Calculated properties

At the rev-vdW-DF2 level, AlH(N(CH3)2) adsorbed on Al/Cu-terminated θ-CuAl2(101) shows a shortest adsorbate-to-substrate Al–Cu bond distance of 2.38 Å, a shortest Al_ads–Al_surf distance of 2.80 Å, a shortest adsorbate-to-substrate N–Al bond distance of 2.00 Å, an Al–N bond length in the adsorbate of 1.99 Å, a C–N bond length in the adsorbate of 1.49 Å and an Al–H bond length in the adsorbate of 1.60 Å.